| compound | system | theory | remark | result |
|---|---|---|---|---|
| interstitial H at the Σ5 (310)[001] symmetric tilt grain boundary in fcc Cu | 1 H/(0.20 nm² GB), tension ⊥ GB, T = 0 K, fixed lateral cell, 40-site bicrystal, min. width 3.6 Å, GB–GB distance 12 Å, ε vs. clean bicrystal length, tension > 0 | r²SCAN | not fully relaxed | normal stress at 21% strain 8.6 GPa |
| Σ3 (111)[1-10] symmetric tilt grain boundary in fcc Ag | extension normal to the interface at 0 K, in-plane cell vectors frozen, 12-site bicrystal, minimum width 2.9 Å, interfaces 14 Å apart, 450 eV kinetic energy cutoff, strain relative to the solute-free bicrystal length, tensile stress positive | r²SCAN | - | normal stress at 0% strain -1.0 GPa; normal stress at 3% strain 3.4 GPa; normal stress at 6% strain 6.8 GPa; normal stress at 9% strain 9.4 GPa; normal stress at 12% strain 11.4 GPa; normal stress at 15% strain 12.7 GPa |
| Σ5 (210)[001] symmetric tilt grain boundary in CsCl-type NiAl | extension normal to the interface at 0 K, in-plane cell vectors frozen, 88-site bicrystal, minimum width 5.7 Å, interfaces 14 Å apart, 450 eV kinetic energy cutoff, strain relative to the solute-free bicrystal length, tensile stress positive | GGA-PBEsol | - | normal stress at 14.25% strain 20.2 GPa |